Within DFT (r2SCAN), NiAl2 (space group Cmcm) is found to have an electrical resistivity at 300 K of 12.7 μΩ cm.
Within DFT (r2SCAN), Co4HfSc (space group F-43m, No. 216) is found to have an electrical resistivity at 300 K of 35.6 μΩ cm.